## amorphous InGaZnO4 (cooled at 3 K/ps)
r2SCAN results
remark: a learned potential made the glass; this method's gaps are too narrow, to judge by measurements; larger cells give narrower gaps
computed bandgap with tail states included: 1.47 eV

## α-cristobalite SiO<sub>2</sub>(101) with 4.9 Q³ silanols/nm², C atom (in C8H19HfN2; bonded to 3 H and C; one of 4 alike) of the adsorbed product of the step O-Hf(NEt2)3* → O-Hf(NEt2)(NEtCHMe)* + HNEt2 (earlier: Hf(NEt2)4 binds at O-H and loses NEt2 as HNEt2), adsorption density 0.61 nm⁻²
HSE06 ΔSCF on r2SCAN+rVV10 geometries results
remark: its lab check passed, but had no case like this; the product may have lower forms
C 1s core-electron binding energy (CEBE) from the adsorbate-free substrate's vacuum level on a scale anchored to one measured line: 289.86 eV